DFT results

r2SCAN+rVV10 gives H2O adsorbed on a full inhibitor layer of butanethiol (bound by BuSH + OH* → C4H9S* + H2O; 2.7 per nm²) on amorphous TiO2 surface bearing 4.1 OH groups per nm² (surface cell area 1.46 nm²) (remark: one patch of a glass that a learned potential made) a closest O···Ti contact, O of the molecule to Ti of the surface of 2.29 Å and a net Bader charge on the adsorbed molecule of 0.03 e.
r2SCAN+rVV10 gives 2,2,6,6-tetramethyl-3,5-heptanedione (enol) adsorbed on bare TiN(100) slab (surface cell area 1.78 nm²) a closest O···Ti contact, O of the molecule to Ti of the surface of 2.01 Å, a closest C···Ti contact, C of the molecule to Ti of the surface of 2.30 Å, a percentage elongation of the most stretched C-O bond of the adsorbate of 14 % and a net Bader charge on the adsorbed molecule of -1.24 e.
r2SCAN+rVV10 predicts that tetraisopropoxohafnium adsorbed on bare C54-TiSi2(001) (1.57 nm² cell) (remark: includes a rearrangement of the surface; the slab has a lower form) has a closest O···Ti contact, O of the molecule to Ti of the surface of 2.00 Å, a closest Hf···Si contact, Hf of the molecule to Si of the surface of 2.81 Å, a percentage elongation of the most stretched Hf-O bond of the adsorbate of 13 % and a net Bader charge on the adsorbed molecule of -0.37 e.